Simulation summary

compound; case; method; remark; harmonic normal-mode frequency [cm-1]
α-cristobalite SiO₂(101) slab bearing 4.9 single silanols (≡Si-OH) per square nanometer of surface; band of the O-H stretch of OH bonded to Hf and Si (one mode per cell) at the reacting site before the step Hf-O-H* + SiH(NMe2)3 → Hf-O-SiH(NMe2)2* + HNMe2 (earlier: HfCl4 binds at O-H and loses Cl as HCl, then H2O replaces the grafted group's Cl with OH, releasing HCl (three times)), A_cell = 1.6 nm²; PBEsol; such values missed their lab check in r2SCAN+rVV10; 3541